{"compound": "OH-terminated α-cristobalite SiO2(101) with 4.9 OH nm⁻² as single silanols", "system": "reaction Zn-O-H* + Sn(NMe2)4 → Zn-O-Sn(NMe2)3* + HNMe2 (next cycle's ligand exchange; following O-H* + ZnMe2 → O-ZnMe* + CH4 and then O-ZnMe* + H2O → O-Zn(OH)* + CH4; the grafted Zn is bonded to one O and one OH of the surface), simulation box cross-sectional area: 1.63 nm2", "method": "r2SCAN+rVV10", "remark": "charges from the smooth valence density", "Bader charge on the reacting O atom in the transition state [e]": -1.28, "Bader charge on the reacting H atom in the transition state [e]": 0.57, "Bader charge on the reacting Sn atom in the transition state [e]": 2.15, "Bader charge on the reacting N atom in the transition state [e]": -1.24}